Formula  Symmetry  Case  Theory  Remark  Result
LiTiIn<sub>2</sub>  P4/mmm  -  r2SCAN meta-GGA  -  mass per unit volume 6.35 g cm⁻³; E<sub>coh</sub> per atom 3.05 eV per atom; density of states at the Fermi energy 0.43 per eV per atom
CoZnGa<sub>3</sub>  R-3m  -  r2SCAN meta-GGA  -  total magnetic moment per atom 0.2 μB per atom
PdSe<sub>4</sub>  P-1  -  r2SCAN+rVV10  -  total magnetic moment per atom 0.0 μB per atom
Ir3Al3Ge4  Im-3m  -  DFT (PBE)  -  ΔE<sub>f</sub> -0.5 eV per atom
strontium  Fm-3m  -  r2SCAN meta-GGA  -  maximum atomic magnetic moment μ<sub>max</sub> 0.06 μ_B; magnetization 0.04 T; modulus of the electron spin polarization P(E<sub>F</sub>) 3 %; min(E<sub>non</sub>-FM) − E<sub>FM</sub> 9 meV per magnetic atom
LiDyS<sub>2</sub>  P6<sub>3</sub>mc  -  r2SCAN meta-GGA  4f levels left out  computed VBM–CBM gap 2.6 eV
BaCuMnO<sub>3</sub>  C2/c  -  r2SCAN meta-GGA  -  maximum spin polarization of the current over all directions 0.0 %; largest altermagnetic band splitting 0.00 eV; avg. altermagnetic splitting ΔE<sub>avg</sub> 0.000 eV; E(lowest non-altermagnetic order) − E(lowest altermagnetic order) -7.8 meV per magnetic atom
Ca<sub>2</sub>PbWO<sub>6</sub>  C2/c  -  r2SCAN+U  -  computed E<sub>g</sub>^dir 2.70 eV
Nb<sub>4</sub>BeB<sub>3</sub>  Pmm2  -  r2SCAN meta-GGA  -  cell volume per atom 12 A^3/atom
TaCrP  Pnma  double counting: fixed, kelvin: 600  PBEsol+DMFT at 600 K with a fixed double counting, paramagnetic  -  computed paramagnetic-phase band gap from dynamical mean-field theory 0.0 eV; mass enhancement m*/m from DFT+DMFT 2.0; Sommerfeld coefficient γ per formula unit from DMFT 19.5 mJ/(mol K²); largest long-lived local moment along one axis in paramagnetic DMFT 1.0 μ_B; largest unscreened (instantaneous) local moment along one axis within DMFT 2.16 μ_B
mercury gallium telluride  C2/m  -  r2SCAN+rVV10  -  cell volume per atom 32 A^3/atom
trilithium niobate  Pmn2<sub>1</sub>  -  DD-r2SCANH with spin-orbit coupling  -  computed VBM–CBM gap 8.8 eV
GdPt<sub>5</sub>  P6/mmm  -  DFT (PBE)  -  bulk modulus 185 GPa
CsCaZrF<sub>7</sub>  Cmcm  -  r2SCAN meta-GGA  -  cell volume per atom 17 A^3/atom
lutetium stannate  Fd-3m  -  r2SCAN meta-GGA  -  total magnetic moment per atom 0.0 μB per atom
ZrCCl<sub>8</sub>  P-1  -  r2SCAN meta-GGA  -  mass per unit volume 2.13 g cm⁻³; E<sub>hull</sub> (compound itself excluded from the hull) 32 meV/atom; E<sub>coh</sub> per atom 3.51 eV per atom
Cs<sub>2</sub>PdF<sub>4</sub>  P4/mmm  -  r2SCAN+rVV10  -  computed VBM–CBM gap 2.3 eV
Pu<sub>2</sub>Mo<sub>3</sub>Si<sub>4</sub>  P2<sub>1</sub>/c  -  r2SCAN meta-GGA  -  cell volume per atom 17 A^3/atom
Rb<sub>2</sub>Cr<sub>3</sub>Te<sub>4</sub>  Ibam  -  r2SCAN+rVV10  -  ΔE<sub>f</sub> -0.6 eV per atom
Cs<sub>2</sub>AgAlC<sub>6</sub>  Imm2  -  evGW0  -  computed VBM–CBM gap 5.7 eV
AgTaSe<sub>3</sub>  Pnma  -  HSE06 hybrid DFT  -  computed E<sub>g</sub>^dir 0.81 eV
AlAsO4  C2221  -  HSE06 hybrid DFT  -  computed E<sub>g</sub>^dir 6.23 eV
Cd<sub>2</sub>O(OH)<sub>2</sub>  P-3m1  -  r2SCAN+D3  -  ΔE<sub>f</sub> -1.2 eV per atom
magnesium indium selenide  I-42m  -  QSGW  -  computed VBM–CBM gap 2.9 eV
LiVH<sub>4</sub>  P4/mmm  -  r2SCAN meta-GGA  -  mass per unit volume 2.49 g cm⁻³; E<sub>hull</sub> (compound itself excluded from the hull) -4 meV/atom; E<sub>coh</sub> per atom 2.90 eV per atom; density of states at the Fermi energy 0.05 per eV per atom
ordered Hf<sub>0.5</sub>Zr<sub>0.5</sub>Cl<sub>3</sub>  P31m  -  r2SCAN+rVV10  -  mass per unit volume 3.84 g cm⁻³; E<sub>hull</sub> (compound itself excluded from the hull) 50 meV/atom; E<sub>coh</sub> per atom 4.64 eV per atom
Ba<sub>3</sub>Zn<sub>2</sub>F<sub>10</sub>  I4/mmm  non-spin-polarized  r2SCAN meta-GGA  -  mass per unit volume 5.13 g cm⁻³; E<sub>coh</sub> per atom 4.70 eV per atom
LiCoTiO4  Imma  -  r2SCAN+U  -  ΔE<sub>f</sub> -2.4 eV per atom
CaPbTeO<sub>6</sub>  P312  -  r2SCAN meta-GGA  -  total magnetic moment per atom 0.0 μB per atom
BaAl<sub>2</sub>GeSi  P4/mmm  non-spin-polarized  r2SCAN meta-GGA  -  shear elastic modulus 24 GPa; E-modulus 63 GPa
CsVF<sub>3</sub>  P6<sub>3</sub>/mmc  -  r2SCAN+U+rVV10  -  total magnetic moment per atom 0.0 μB per atom
PdICl  R-3  -  r2SCAN+rVV10  -  mass per unit volume 5.31 g cm⁻³; E<sub>hull</sub> (compound itself excluded from the hull) 30 meV/atom; E<sub>coh</sub> per atom 2.87 eV per atom